Calculated properties

Calculations on Ba₄Pt₃O₉ [P1] with r2SCAN yield a bulk over shear modulus of 2.45, a longitudinal sound speed of 4.32 km/s, a transverse sound speed of 2.22 km/s, a mean sound speed of 2.49 km/s, a Debye temperature of 295 K and a minimum lattice thermal conductivity of 0.77 W/(m K).

With r2SCAN+U, we obtain for Y₂Cr₂O₇ [I4₁/a] a bulk over shear modulus of 2.10, a longitudinal sound speed of 8.01 km/s, a transverse sound speed of 4.32 km/s, a mean sound speed of 4.82 km/s, a Debye temperature of 642 K and a minimum lattice thermal conductivity of 1.9 W/(m K).

With r2SCAN, we obtain for HfAs2 [Pnma] (remark: metallic, and in good metals electrons carry most of the heat) a bulk over shear modulus of 1.51, a longitudinal sound speed of 4.86 km/s, a transverse sound speed of 2.88 km/s, a mean sound speed of 3.19 km/s, a Debye temperature of 358 K and a minimum lattice thermal conductivity of 0.84 W/(m K).

Calculations on Ba₂SrGe₂ [C2/c] with r2SCAN (remark: metallic, and in good metals electrons carry most of the heat) yield a bulk over shear modulus of 2.02, a longitudinal sound speed of 2.95 km/s, a transverse sound speed of 1.61 km/s, a mean sound speed of 1.80 km/s, a Debye temperature of 160 K and a minimum lattice thermal conductivity of 0.31 W/(m K).